Simulation summary

a shorted capacitor of polar (Pca21) Hf0.5Zr0.5O2 (001) between W(110) electrodes, 8 cation planes thick, ordered alloy, bcc W strained to fit the film, abrupt single-domain model, polarization counted from cubic fluorite, polarized from bottom to top, with one added O atom between cation planes 1 and 2 from the bottom, one per 79 Å², neutral cell / RPBE on r²SCAN+rVV10 geometries (remark: not checked against measurements) / oxygen insertion energy referenced to O2 at 0 K, uncorrected: -0.57 eV